Simulation summary

## carbon-doped oxide (SiCOH) with two CH3 for every three Si (amorphous Si27C18O45H54 model), reaction Si-CH3 + H2O → Si-OH + CH4 of one molecule with one Si-CH3 bond, one bond selected for low ETS, r = 1.83 Å, θ(Si–C–X) = 111°/111°/111°, nearest neighbors of attacked Si: 3 O and 1 C, of leaving C: 3 H and 1 Si
r2SCAN on r2SCAN+rVV10 geometries results
remark: not checked against measurements; the glass is a bond-switching model
energy of the molecular precursor state relative to the gas-phase molecule plus the empty glass: -0.22 eV

## Rh(cyclo[CCHCHCHCH])(C2H4)2* dissociation to Rh(C2H4)2* + cyclo[CCHCHCHCH]* over the Al/Rh-terminated (110) facet of RhAl
harmonic transition-state theory on optB88-vdW//rev-vdW-DF2 results
remark: the same calculation in rev-vdW-DF2 missed its lab check on barriers
base-10 logarithm of the forward reaction rate constant in s⁻¹ at 200 °C: 8.7
base-10 logarithm of the forward reaction rate constant in s⁻¹ at 300 °C: 9.5
base-10 logarithm of the forward reaction rate constant in s⁻¹ at 400 °C: 10.0
base-10 logarithm of the per-site reverse rate constant in s⁻¹ at 300 °C and unit coverages: 8.3

## formation of [Ag(C2H8N2)(H2O)2]⁺ from [Ag(H2O)5]⁺ and C2H8N2 in water with loss of 3 H2O, ligand, in any protonation state: ethylenediamine
ωB97M-V/SMD//B3LYP-D4 with no outer waters results
remark: this method missed its lab check; the method's mean absolute error on like measurements is 8.1 log units; a structure keeps a stray imaginary mode
log10 of the complex formation constant at 25 °C: 9.0
standard molar Gibbs energy of reaction at 25 °C: -51.6 kJ mol⁻¹

## clean Mo(110) surface, surface Mo atom (bonded to 10 Mo, and to 2 F and N of the adsorbate; 0.1 Å above the adsorbate-free surface's top heavy atom) beside reacted NF3 (split into N (on Mo) and 3 × F (on Mo)), areal coverage of 0.89 per square nanometer
RPBE ΔSCF on r2SCAN+rVV10 geometries results
remark: its lab check passed, but had no case like this; other products may be lower
Mo 3d5/2 binding energy (referenced to the Fermi level, calibrated to one measured line): 228.10 eV
ΔBE(Mo 3d5/2) vs. the substrate peak: 0.21 eV

## Al + Hf system (two neutral atoms in free space), lowest-energy electronic solution found, vs. two non-interacting atoms
scalar-relativistic PBE0 results
remark: not checked against measurements
pair potential V(r) at r = 0.25 Å: 8872.2 eV
pair potential V(r) at r = 0.3 Å: 5619.6 eV
pair potential V(r) at r = 0.35 Å: 3737.3 eV
pair potential V(r) at r = 0.4 Å: 2592.9 eV
pair potential V(r) at r = 0.45 Å: 1851.8 eV
pair potential V(r) at r = 0.5 Å: 1343.2 eV

## neutral Ge–Si bond hydrolysis in GeF3–SiH3 (SiGe cluster model) in water, associative route in pure H₂O, 3 explicit waters in addition to the reactants
ωB97M-V/SMD//B3LYP-D4 results
remark: this method missed its lab check; ωB97M-V's barriers for Ge and SiGe are far above those from measured etch rates
electronic part (gas phase) of the Gibbs activation barrier at 25 °C: 185.6 kJ mol⁻¹
continuum solvation component of the Gibbs free energy barrier at 25 °C: -35.9 kJ mol⁻¹
zero-point component ΔE_ZPE of the Gibbs activation energy at 25 °C: -5.6 kJ mol⁻¹
thermal enthalpy contribution to the Gibbs free energy of activation at 25 °C: -1.0 kJ mol⁻¹
−TΔS contribution to ΔG‡ at 25 °C: 47.4 kJ mol⁻¹

## w-AlN:In with In at 8.33% of cation sites, filling adjacent (0001) cation layers successively, no applied stress, Al44In4N48 supercell, polarity inversion in 48 f.u. via the lowest-energy unconstrained route found
DFT-PBEsol results
remark: not checked against measurements
transition-state energy for polarization switching, relative to the initial polar state: 93.5 meV per formula unit

## amorphous In-Ga-Zn-O (In:Ga:Zn = 5:1:3), O atom (neighbours In at 2.09 Å (which has 5 O), In at 2.11 Å (5 O), In at 2.15 Å (5 O); 1.93 Å from the defect) at an O vacancy (charge +2; the missing O was bonded to 4 In; nearest metals In at 2.1 Å, In at 2.4 Å, In at 2.5 Å, In at 2.6 Å and Zn at 3.7 Å), 1 eV smearing, energy calibration from the experimental ZnO peak position
r2SCAN with a full core hole results
remark: such values missed their lab check; a learned potential made the glass
O K-edge absorption onset at a cross section of 0.25 Mb: 531.08 eV
E_centroid (O K-edge XAS, 528–548 eV): 538.21 eV
O K-edge NEXAFS peak position (1st of 3): 532.7 eV
O K-edge NEXAFS peak energy (2nd peak out of 3): 536.3 eV
position of the 3rd of 3 oxygen K-edge X-ray absorption peaks: 540.7 eV